Al7NAs6 (R3m, No. 160)
functional: PET-OMat-S (machine-learned potential)
elastic tensor component C11: -625.8 GPa
elastic tensor component C12: 799.2 GPa
elastic tensor component C13: 37.07 GPa
elastic tensor component C33: 157.7 GPa
elastic tensor component C44: -43.24 GPa

Sr2ZrSnO6 (Fm-3m)
functional: MACE-MPA-0 (machine-learned potential)
heat of formation: -2.9 eV/atom